DFT results

Formula  Symmetry  System  observed  Theory  Remark  Calculated band-gap energy [eV]
ordered Ge₀.₂Si₀.₈C  No. 156  +1% biaxial strain in the (0001) plane, other dimensions held  -  TPSS  -  1.38
Si3Sn  P-4m2  -  -  HSE06@PBE  -  0.77
Cu₃Al₅  No. 6  -1.2% biaxial strain in the (001) plane  -  DFT (LDA)  -  0.00
CeRu₄P₁₂  No. 204  at 6 GPa  CeRu4P12 (filled skutterudite, Im-3) at ambient pressure: band gap 0.08 eV (NMR)  DFT-PBEsol  doubtful: the gap is so narrow that the bands may be crossed or inverted  0.03
WC-type NbN  -  at 3 GPa  NbN (δ, cubic, Fm-3m) at ambient pressure: band gap 0 eV (a metal, no gap)  DFT-PBE  -  0.00
KAsF₆  No. 148  -  -  RPBE  -  5.15
Sn₃Ge₂Si  No. 156  -  -  PBE0  -  0.00
PbReS₂Se₂  No. 156  at 6 GPa  -  DFT-PBEsol  -  0.00
Na₄RuIrO₆  No. 5  +0.5% uniaxial strain along [100]  -  HSE06@PBE  -  0.92
dhcp Cu  -  -  Cu (Fm-3m): band gap 0 eV (a metal, no gap)  AM05  -  0.00
HgPbO3  R32  +1% biaxial strain in the (0001) plane  -  DFT-PBE  -  0.00
C  -  2D form, +1% uniaxial strain in its plane, at right angles to a shortest lattice vector, other dimensions held  -  DFT-HSE06  -  0.00
AuCu₅I₆  No. 156  -1% biaxial strain in the (11-20) plane  -  DFT-PBE  -  1.29
LaScAl₂O₆  No. 44  -  -  GW (G₀W₀@PBE)  -  6.03
Na₃H₆TaO₇  No. 146  +0.8% biaxial strain in the (0001) plane  -  DFT-HSE06  -  5.90
Li₂CdMn₃O₈  No. 166  -  -  PBE+U  -  1.21
ZnGa₂GeO₆  No. 87  -  -  HSE06@PBE  doubtful: the gap is so narrow that the bands may be crossed or inverted  0.02
IrO₂  No. 136  -1% uniaxial strain along [001]  unstrained IrO2 (rutile, P42/mnm): band gap 0 eV (metallic, no gap)  WC  -  0.00
In3AlP3Bi  Amm2  -  -  DFT (LDA)  -  0.00
GeSi₂  No. 12  +1.5% biaxial strain in the (001) plane  -  DFT-HSE06  -  0.88
TaVO₅  No. 11  +1% uniaxial strain along [100], other dimensions held  -  DFT-PBEsol  -  1.55
CuGaCl4  Cmmm  -  -  rev-vdW-DF2  -  0.00
cinnabar-type HgTe  -  -  HgTe (F-43m): band gap 0.0 eV (300 K)  r2SCAN+D3(BJ)  -  0.00
KCaCO3F  P-6m2  +2% biaxial strain in the (0001) plane  -  DFT-PBEsol  -  4.30